- Tl2Mn(SO4)2·6H2O (P21/c, no. 14): r2SCAN+U+rVV10 and HSE06 clamped-ion dielectric permittivity ε(∞) 2.58, vibrational part of the static dielectric constant 5.57, refraction index 1.61, optical anisotropy Δn 0.019, reflectivity below the band gap 0.054, electronic polarisability 27.5 Å³ per formula unit [measured: refractive index 1.596 (single crystal, at 656.3 nm, middle principal value), size of the birefringence 0.0223 (monoclinic Tutton's salt, single crystal, at 589 nm)]
- NaLaCoWO6 (P21): HSE clamped-ion dielectric permittivity ε(∞) 4.39, refraction index 2.10, optical anisotropy Δn 0.059, reflectivity below the band gap 0.125, electronic polarisability 15.3 Å³ per formula unit
- Ag3PS4 (P-43n, no. 218): r²SCAN (remark: has imaginary modes) clamped-ion dielectric permittivity ε(∞) 6.69, vibrational part of the static dielectric constant 6.62, refraction index 2.59, optical anisotropy Δn 0.000, reflectivity below the band gap 0.196, electronic polarisability 26.0 Å³ per formula unit
- Rb4SnO4 (P-1): HSE clamped-ion dielectric permittivity ε(∞) 2.70, refraction index 1.64, optical anisotropy Δn 0.023, reflectivity below the band gap 0.059, electronic polarisability 17.6 Å³ per formula unit
- InP (P42/mnm, no. 136): HSE clamped-ion dielectric permittivity ε(∞) 8.42, refraction index 2.90, optical anisotropy Δn 0.027, reflectivity below the band gap 0.237, electronic polarisability 9.12 Å³ per formula unit [measured: InP (F-43m): refractive index 3.1 (at 4000 nm); InP (cubic, F-43m): electronic permittivity 9.6]
- Ba2InTaO6 (Fm-3m, no. 225): r²SCAN clamped-ion dielectric permittivity ε(∞) 4.34, vibrational part of the static dielectric constant 21.7, refraction index 2.08, optical anisotropy Δn 0.000, reflectivity below the band gap 0.124, electronic polarisability 18.0 Å³ per formula unit
- MgCoP4O12 (C2/c, no. 15): HSE clamped-ion dielectric permittivity ε(∞) 2.55, refraction index 1.60, optical anisotropy Δn 0.018, reflectivity below the band gap 0.053, electronic polarisability 17.3 Å³ per formula unit
- Cs2LiY(BH4)6 (Fm-3, no. 202): r²SCAN clamped-ion dielectric permittivity ε(∞) 2.82, vibrational part of the static dielectric constant 8.22, refraction index 1.68, optical anisotropy Δn 0.000, reflectivity below the band gap 0.064, electronic polarisability 30.8 Å³ per formula unit
- InSn2Br5 (I4/mcm, no. 140): HSE clamped-ion dielectric permittivity ε(∞) 5.76, refraction index 2.40, optical anisotropy Δn 0.186, reflectivity below the band gap 0.170, electronic polarisability 35.7 Å³ per formula unit
- Na3As (P63/mmc, no. 194): r²SCAN clamped-ion dielectric permittivity ε(∞) 7.25, vibrational part of the static dielectric constant 5.74, refraction index 2.69, optical anisotropy Δn 0.014, reflectivity below the band gap 0.210, electronic polarisability 15.9 Å³ per formula unit
- 2H-LiNbS2 (P63/mmc): r²SCAN clamped-ion dielectric permittivity ε(∞) 11.6, vibrational part of the static dielectric constant 3.07, refraction index 3.40, optical anisotropy Δn 1.241, reflectivity below the band gap 0.298, electronic polarisability 11.8 Å³ per formula unit
- KGaI4 (P21/c, no. 14): r2SCAN and r2SCAN+rVV10 clamped-ion dielectric permittivity ε(∞) 3.53, vibrational part of the static dielectric constant 2.13, refraction index 1.88, optical anisotropy Δn 0.043, reflectivity below the band gap 0.093, electronic polarisability 27.4 Å³ per formula unit
- Mn2Fe(CN)6 (P-31m, no. 162): r2SCAN and HSE06 clamped-ion dielectric permittivity ε(∞) 3.55, vibrational part of the static dielectric constant 3.20, refraction index 1.88, optical anisotropy Δn 0.148, reflectivity below the band gap 0.094, electronic polarisability 21.8 Å³ per formula unit
- K2Zn4Mn2Si4O15 (Imm2, no. 44): r2SCAN+U and HSE06 clamped-ion dielectric permittivity ε(∞) 2.71, vibrational part of the static dielectric constant 4.08, refraction index 1.65, optical anisotropy Δn 0.015, reflectivity below the band gap 0.060, electronic polarisability 32.1 Å³ per formula unit
- cubic perovskite RbHgF3 (Pm-3m): r²SCAN clamped-ion dielectric permittivity ε(∞) 2.76, refraction index 1.66, optical anisotropy Δn 0.000, reflectivity below the band gap 0.062, electronic polarisability 8.26 Å³ per formula unit, maximum polar LO phonon wavenumber 447 1/cm
- Be4TeO7 (F-43m): r²SCAN clamped-ion dielectric permittivity ε(∞) 3.13, vibrational part of the static dielectric constant 3.97, refraction index 1.77, optical anisotropy Δn 0.000, reflectivity below the band gap 0.077, electronic polarisability 10.8 Å³ per formula unit